* RhGe(001) slab [Pnma], 12.9 Å film: PET-OMAD-S (machine-learned potential) surface formation energy 1.69 J/m²
* Cs₂InCrCl₆ [Fm3̄m]: HISS (remark: not the ground state) net magnetic moment μ 0.30 Bohr magnetons per atom
* Pd12In3Sb [P4/mmm], neutral H interstitial, 32-atom cell: DFT-r2SCAN DOS near E_F (about ±0.4 eV) 0.525 states/eV per atom
* YNbSi(100) slab [I4/mmm], 3.9 Å film: DFT-r2SCAN average nearest-neighbor distance ⟨d_NN⟩ 2.671 Å, separation of the film's two opposite outermost atomic planes 2.239 Å, min. internuclear distance 2.571 Å
* ReGa₃ [P4₂/mnm]: DFT-r2SCAN DOS near E_F (about ±0.4 eV) 0.477 states/eV per atom
* CdSnO₃(112̄0) slab [R3c], 8.3 Å film: DFT-r2SCAN valence band maximum below the vacuum level 6.74 eV
* SnSSe [C2/c], 2D form, 1 layer: rVV10 electron affinity χ 5.49 eV
* NiAs-type BaO(101̄0) slab [P6₃/mmc], 9.7 Å film: DFT-PBEsol surface formation energy 0.65 J/m²
* VCr, (010) film, about 10 Å thick ({110} on the underlying cubic axes), with Fe for the outermost Cr: DFT-PBEsol DOS near E_F (about ±0.2 eV) 0.922 states/eV per atom
* Cu₅Si [P6̄2m], neutral Cu-site vacancy (VCu) (next to 9 Cu and 3 Si), 36-atom cell, Si-rich: r2SCAN+D4 E_f 0.88 eV
* AgHS [Aem2], 2D form, 1 layer: r2SCAN+D3(BJ) cleavage energy E_cl 0.33 J/m²
* LaIr₂Ga₂(100) slab [P4/nmm], 4.3 Å film: DFT-PBEsol WF 3.70 eV
* Ti4BTe2 [I4/m], neutral Te vacancy, 28-atom cell, from the pure elements: DFT-PBEsol E_f 3.50 eV
* SrZrSbAsO₈ [Cm]: DFT-PBEsol mean clamped-ion dielectric constant 3.555, n_∞ (orientational average) 1.885
* CaRhSiN [P4/nmm]: DFT-r2SCAN lattice parameter a 3.888 Å, lattice parameter c 8.271 Å, theoretical density 4.915 g/cm^3, average nearest-neighbor distance ⟨d_NN⟩ 2.005 Å, min. internuclear distance 1.678 Å
* VNi2Ga [Fm-3m]: vdW-DF2 DOS near E_F (about ±0.4 eV) 1.004 states/eV per atom